First-principles data

DFT-r2SCAN predicts that YSc2Zr (R-3m, rhombohedral) has a maximum on-site magnetic moment of 0.22 μB, a magnetization of 0.00 T, a magnitude of the spin polarisation P at the Fermi energy of 0.00 % and a min(E_non-FM) − EFM of -16 meV per magnetic atom.

r2SCAN+U gives Er2Mo2O7 (P1, triclinic) (remark: 4f moments left out) a maximum on-site magnetic moment of 1.66 μB, a magnetization of 0.00 T and a min(E_non-FM) − EFM of -4 meV per magnetic atom.